Calculated properties

According to r2SCAN meta-GGA, orthorhombic Ti-Al-Mo-Ni compound TiAl$_5$Mo$_3$Ni$_3$ (space group Cmm2) has a mean distance from Al to its 14 nearest neighbours of 2.800 Å.